r2SCAN+rVV10 gives an otherwise bare MgO(100) slab with adsorbed methanol (coverage 0.71 per nm², intact) a shortest adsorbate–surface O–Mg distance of 2.18 Å, a shortest H···O hydrogen-bond distance in O-H···O, adsorbate as donor of 1.72 Å, a maximum change in O–H bond length upon adsorption of 0.038 Å, a maximum change in C–O bond length upon adsorption of 0.002 Å and a maximum change in C–H bond length upon adsorption of -0.002 Å.